Simulation summary

We ran r2SCAN molecular dynamics on the recoil ejection of Mo from the surface of clean Mo(100) + 10.1 N/nm² (kick along the outward normal to Mo, 9 Mo-Mo and 4 Mo-N bonds to the surface, 0.25 Å below the highest atom, 0.79 nm² cell at 0 K, one trajectory at 7.634 eV recoil) and found that its rise of the Mo (at 176.58 fs) is 3.52 Å and its rise of the Mo (at 227.11 fs) is 4.00 Å.